Computed values

According to r²SCAN, filled skutterudite CeRu4P12 has a splitting between the top valence band and the next same-spin band of 0.00 eV.

At the r²SCAN level, Ni9Al2Te (P4/mmm) shows a volume of 12 Å^3/atom.

According to r2SCAN+rVV10 shifted to the HSE06 gap, C12H12N4NiO4 (Fddd) has a direct absorption onset at α = 1 μm⁻¹ of 3.92 eV, a computed onset–gap separation (E_onset − E_gap) of 0.26 eV, a direct absorption onset at α = 10 μm⁻¹ of 4.94 eV, an α_dir(589 nm) of 0.00 per μm and an ideal solar cell efficiency η (thickness L = 0.5 μm, direct absorption) of 0.2 %.

According to r²SCAN, Ni9Cu2Zn (P4/mmm) has a plasma energy of 5.55 eV, an RMS Fermi velocity of 4.02 ×10⁵ m/s, an interconnect figure of merit ρλ of 7.80 ×10⁻¹⁶ Ω m², a smallest principal plasma frequency of 5.54 eV, a largest principal plasma frequency of 5.56 eV and a ρλ product along the best axis of 7.73 ×10⁻¹⁶ Ω m².

According to r2SCAN+rVV10, KNa2PrCl6 (R3) has a minimum sodium–chlorine bond distance d_min of 2.72 Å, a minimum praseodymium–chlorine bond distance d_min of 2.77 Å and a minimum potassium–chlorine bond distance d_min of 3.03 Å.

According to r²SCAN, the Mössbauer hyperfine parameters of 193Ir in Sr2RhIrN2 (Pmmm) has an Ir isomer shift relative to Ir metal of 1.92 mm/s.

According to r²SCAN, La4CoZn3 (P4/mmm) has an ε″ (interband, 0.5 eV) of 78, an ε″ (interband, 0.75 eV) of 45, an ε″ (interband, 1 eV) of 29, an ε″ (interband, 1.25 eV) of 24, an ε″ (interband, 1.5 eV) of 24 and an ε″ (interband, 2 eV) of 20.

According to r2SCAN+rVV10, CsNa2PSe4 (I-42m) has a m* of holes parallel to the (001) plane of 2.2 m_e and a m_h* along c of 2.0 m_e.

At the r²SCAN level, Na2LiAs (P63/mmc) shows a density of states effective mass for electrons of 0.15 m_e, an effective density of states at the conduction band edge at room temperature of 1.5e+18 cm⁻³, a CB1–CB2 separation of 2.48 eV, a hole effective mass of 1.1 m_e, an effective hole mass for density of states calculations of 3.7 m_e and an effective density of states at the valence band edge at room temperature of 1.8e+20 cm⁻³.

According to r2SCAN+rVV10, Mg2InBi2 (P4/mbm) has an ε″ (interband, 0.5 eV) of 51, an ε″ (interband, 0.75 eV) of 27, an ε″ (interband, 1 eV) of 31, an ε″ (interband, 1.25 eV) of 32, an ε″ (interband, 1.5 eV) of 35 and an ε″ (interband, 2 eV) of 39.

At the r2SCAN+rVV10 level, C7H9N3O2 (P-1) shows an effective mass of electrons of 3.00 m_e.

According to r2SCAN+U, CrSbPoO6 (P-31c) has a density of states effective mass for electrons of 1.4 m_e, an effective density of states at the conduction band edge at room temperature of 4e+19 cm⁻³, an energy difference from the first conduction band to the next with the same spin of 0.00 eV, a hole effective mass of 5.6 m_e, an effective hole mass for density of states calculations of 6.8 m_e and an effective density of states at the valence band edge at room temperature of 4.5e+20 cm⁻³.